Simulation summary

Ir(111) surface with a 1/4 ML (2×2) oxygen overlayer in fcc hollow sites, surface Ir atom (bonded to H and 9 Ir; 1.2 Å below the adsorbate-free surface's top heavy atom) beside the adsorbed product of the step Pt(MeCp)Me3 → C9H15Pt* + H* (Pt(MeCp)Me3 dissociates at a C-H bond of the ring's methyl), coverage 0.98 per nm²; r²SCAN ΔSCF on r²SCAN+rVV10 geometries (remark: its lab check passed, but had no case like this; the product may have lower forms); BE(Ir 4f7/2) relative to the Fermi edge with single-line experimental calibration: 60.43 eV; iridium 4f7/2 core-electron binding energy shift (ΔCEBE) from the same level in the substrate: -0.38 eV; Ir 4f7/2 XPS shift due to initial-state effects, measured from the substrate's own peak: -0.57 eV; final-state contribution to the Ir 4f7/2 core-level shift relative to the substrate peak: 0.19 eV